[SevenNet-l3i5 (machine-learned potential)] orthorhombic Fe4PdNi5 (Pmmm): K0 = 217 GPa
[HSE] YGa6Al (P4/mmm), neutral Ga vacancy (site 1 of 2), 64-atom cell: electronic density of states near the Fermi level (within about 0.4 eV) = 0.354 states/eV per atom
[r²SCAN] tetragonal SrPd2ZnGa (I-4m2), neutral Pd vacancy, supercell of 25 atoms: average outward breathing displacement of the defect's nearest neighbours = -0.071 Å, maximum displacement of a host atom from its unrelaxed position = 0.275 Å
[r2SCAN+rVV10] monoclinic Li2MnBr5 (Cm), Co-for-Mn substitution, site fraction 1/4: total magnetization of the cell = 2 μ_B, highest spin moment of any atom = 3.852 μ_B
[GGA-PBEsol] Cs2AuCuSeS (P1) (remark: doubtful: it relaxed to a cell whose proportions differ from the given one's by over 8%): modulus of rigidity (Hill average) = 6.25 GPa, polycrystalline Young's modulus (Hill) = 16.62 GPa, ν_VRH = 0.331, aggregate compressional wave velocity VP = 2.232 km s⁻¹, speed of sound (shear waves, polycrystal) = 1.123 km s⁻¹, Debye temperature from elastic constants = 114.0 K
[PET-OMat-S (machine-learned potential)] RhCo4 (P-6m2): E_form = 0.04 eV per atom
[r²SCAN] triclinic HgZn3Te4 (P1), Sb-for-Te substitution (site 4 of 4), site fraction 1/16: lattice constant a = 4.374 Å, unit-cell parameter b = 7.621 Å, unit cell dimension c = 7.635 Å, avg. dopant–NN distance (4 neighbors) = 2.616 Å, relative change in volume per atom = -0.371 %
[HSE] P (elemental phosphorus), substitutional O atom in a sheet, site fraction 1/48 (remark: doubtful: the cell isn't fully relaxed): workfunction = 4.91 eV